DFT results

formula  symmetry  method  result
Sc<sub>3</sub>B<sub>4</sub>O  No. 166  r2SCAN  B<sub>0</sub> 194 GPa
GaAs(110) on LaGaO<sub>3</sub>(100)  -  r2SCAN+rVV10 with HSE06 band edges  valence band offset of GaAs with respect to LaGaO<sub>3</sub> 3.96 eV; conduction band offset of GaAs with respect to LaGaO<sub>3</sub> -0.239 eV